compound & symmetry & method & worst-axis ρ_0λ [×10⁻¹⁶ Ω m²] \\
\hline
tetragonal NiPdPtSn & P4/nmm & DFT (r2SCAN) & 14.0 \\
monoclinic La2Pd2Zn3 & C2/m & DFT (r2SCAN) & 31.5 \\